Computed values

Calculations on TiI4 adsorbed on bare W(110) (coverage 0.88 per nm², intact) with rev-vdW-DF2 (remark: partly dissociated, with a bond stretched by over 18%; at best metastable, as a reacted form is lower in r2SCAN+rVV10) yield a shortest bond from adsorbate Ti to surface W of 2.57 Å.